Crystal; Space group; Method; E_form [eV atom⁻¹]
Al2GeSe; I-42d; r²SCAN; -0.4
ordered MnSb0.25As0.75; P-6m2; r2SCAN+rVV10; -0.4
Ca3MgTe4; P4/mmm; r2SCAN+rVV10; -1.7
Zn8Ge8Te8SO47; P1; r2SCANh; -1.4
Mg2Rh3In; Cmmm; r²SCAN; -0.5
BaYCuTe3; Cmcm; r2SCAN+rVV10; -1.5
MgPdAl; Imma; r²SCAN; -0.7
La3CoGe3; Imm2; r²SCAN; -0.8